Calculated properties

Compound	Symmetry	System	Method	Energy relative to the unstrained cell [meV/atom]	Mean in-plane stress, positive in tension [GPa]
BiIn2SbTe6	No. 160	biaxial ε_∥ = +1%, (001) plane	PBE+D3(BJ)	1.111	0.560
Cd2TiGeO6	R3	-2% biaxial strain in the (0001) plane	PBE	10.37	-6.793
2H-copper indium oxide	No. 194	biaxial ε_∥ = +3.6%, (0001) plane	PET-OMAD-S+D3(BJ) (machine-learned potential)	20.13	6.321
vanadium mononitride (VN)	No. 186	biaxial ε_∥ = +1%, (0001) plane	PET-MAD-S 1.6 (machine-learned potential)	1.411	2.128